Computed values

ZnPd2AuO6 in #65 was studied in r2SCAN, where its zz component of the Zn electric-field-gradient tensor in its principal axis system equals 5.72 ×10²¹ V/m², its quadrupole asymmetry parameter for zinc equals 0.32, its absolute value of eQV_zz/h at the zinc nucleus equals 16.9 MHz and its highest nuclear quadrupole resonance frequency of zinc equals 4.96 MHz. K2CoAgH6 in #164 was studied in r2SCAN, where its zz component of the K electric-field-gradient tensor in its principal axis system equals 2.48 ×10²¹ V/m², its quadrupole asymmetry parameter for potassium equals 0.00, its absolute value of eQV_zz/h at the potassium nucleus equals 3.61 MHz, its highest nuclear quadrupole resonance frequency of potassium equals 1.81 MHz, its zz component of the Co electric-field-gradient tensor in its principal axis system equals 1.79 ×10²¹ V/m² and its quadrupole asymmetry parameter for cobalt equals 0.00. Zr3TiAs2P2 in #156 was studied in r2SCAN, where its zz component of the Ti electric-field-gradient tensor in its principal axis system equals -1.82 ×10²¹ V/m², its quadrupole asymmetry parameter for titanium equals 0.00, its absolute value of eQV_zz/h at the titanium nucleus equals 10.8 MHz and its highest nuclear quadrupole resonance frequency of titanium equals 2.32 MHz. Within r2SCAN, MnCr2Se2S2 in #216 is found to have a zz component of the Cr electric-field-gradient tensor in its principal axis system of -0.84 ×10²¹ V/m², a quadrupole asymmetry parameter for chromium of 0.00, an absolute value of eQV_zz/h at the chromium nucleus of 3.06 MHz, a highest nuclear quadrupole resonance frequency of chromium of 1.53 MHz, a zz component of the Se electric-field-gradient tensor in its principal axis system of 0.168 ×10²¹ V/m² and a quadrupole asymmetry parameter for selenium of 0.00. Within r2SCAN, Ba5In2As in I4/mcm is found to have a zz component of the In electric-field-gradient tensor in its principal axis system of 6.81 ×10²¹ V/m², a quadrupole asymmetry parameter for indium of 0.69, an absolute value of eQV_zz/h at the indium nucleus of 127 MHz, a highest nuclear quadrupole resonance frequency of indium of 20.4 MHz, a zz component of the As electric-field-gradient tensor in its principal axis system of 4.02 ×10²¹ V/m² and a quadrupole asymmetry parameter for arsenic of 0.00. Sr2Pd6GaGe in #12 was studied in r2SCAN, where its zz component of the Sr electric-field-gradient tensor in its principal axis system equals -0.68 ×10²¹ V/m², its quadrupole asymmetry parameter for strontium equals 0.98, its absolute value of eQV_zz/h at the strontium nucleus equals 5.02 MHz, its highest nuclear quadrupole resonance frequency of strontium equals 0.768 MHz, its zz component of the Ga electric-field-gradient tensor in its principal axis system equals -13.3 ×10²¹ V/m² and its quadrupole asymmetry parameter for gallium equals 0.11. VAsTe in Immm was studied in r2SCAN, where its zz component of the V electric-field-gradient tensor in its principal axis system equals 1.73 ×10²¹ V/m², its quadrupole asymmetry parameter for vanadium equals 0.76, its absolute value of eQV_zz/h at the vanadium nucleus equals 2.18 MHz, its highest nuclear quadrupole resonance frequency of vanadium equals 0.438 MHz, its zz component of the As electric-field-gradient tensor in its principal axis system equals 9.35 ×10²¹ V/m² and its quadrupole asymmetry parameter for arsenic equals 0.01. Mg2HfSn in #123 was studied in r2SCAN, where its zz component of the Mg electric-field-gradient tensor in its principal axis system equals 1.64 ×10²¹ V/m², its quadrupole asymmetry parameter for magnesium equals 1, its absolute value of eQV_zz/h at the magnesium nucleus equals 7.91 MHz, its highest nuclear quadrupole resonance frequency of magnesium equals 2.09 MHz, its zz component of the Hf electric-field-gradient tensor in its principal axis system equals -4.14 ×10²¹ V/m² and its quadrupole asymmetry parameter for hafnium equals 0.00. Mg2HfRh5B2 in #127 was studied in r2SCAN, where its zz component of the Mg electric-field-gradient tensor in its principal axis system equals -0.17 ×10²¹ V/m², its quadrupole asymmetry parameter for magnesium equals 0.76, its absolute value of eQV_zz/h at the magnesium nucleus equals 0.821 MHz, its highest nuclear quadrupole resonance frequency of magnesium equals 0.226 MHz, its zz component of the Hf electric-field-gradient tensor in its principal axis system equals -9.37 ×10²¹ V/m² and its quadrupole asymmetry parameter for hafnium equals 0.00. Within r2SCAN, Ni5Ga4Al in #123 is found to have a zz component of the Al electric-field-gradient tensor in its principal axis system of 0.44 ×10²¹ V/m², a quadrupole asymmetry parameter for aluminum of 0.00, an absolute value of eQV_zz/h at the aluminum nucleus of 1.55 MHz and a highest nuclear quadrupole resonance frequency of aluminum of 0.464 MHz. Within r2SCAN+rVV10, CaSb2F12 in #2 is found to have a zz component of the Ca electric-field-gradient tensor in its principal axis system of -1.18 ×10²¹ V/m², a quadrupole asymmetry parameter for calcium of 0.75, an absolute value of eQV_zz/h at the calcium nucleus of 1.16 MHz, a highest nuclear quadrupole resonance frequency of calcium of 0.235 MHz, a zz component of the Sb electric-field-gradient tensor in its principal axis system of 4.11 ×10²¹ V/m² and a quadrupole asymmetry parameter for antimony of 0.23. YSc2Pt in #71 was studied in r2SCAN, where its zz component of the Y electric-field-gradient tensor in its principal axis system equals -5.64 ×10²¹ V/m², its quadrupole asymmetry parameter for yttrium equals 0.07, its zz component of the Sc electric-field-gradient tensor in its principal axis system equals 3.80 ×10²¹ V/m², its quadrupole asymmetry parameter for scandium equals 0.45, its absolute value of eQV_zz/h at the scandium nucleus equals 20.2 MHz and its highest nuclear quadrupole resonance frequency of scandium equals 4.25 MHz.